## cubic hafnium oxide (Fm3̄m)
DFT (LDA) results
remark: doubtful: it includes the strain energy of another functional's geometry
ΔE relative to P21/c: 59.40 meV atom⁻¹